Computed values

amorphous SiO₂ with an OH coverage of 4.1 nm⁻², etch step (*O)2SiF2 + HCl(g) + H2O(g) → (*O)SiClF2 + *OH + H2O(g) (HCl breaking the Si-O back bond, with H2O as the proton's relay; once the site has reacted with 1 HF), bonded neighbors of one Si in the initial state: F (1.57 Å), F (1.58 Å), O (1.59 Å), O (1.61 Å), lateral cell area 1.45 nm² | RPBE//r2SCAN+rVV10 (remark: not checked against measurements; one patch of a glass that a learned potential made; one site of one small amorphous model; the surface is metastable, as it has a lower form) | co-adsorption energy of both molecules before reaction (negative if bound) -0.41 eV | reaction energy (from the separated reactants to the separated products) 0.07 eV | reaction energy (from the separated reactants to the separated products, at the best site found) 0.01 eV | reaction energy (from the separated reactants to the adsorbed products, before desorption) 0.01 eV | desorption energy of the gaseous product 0.06 eV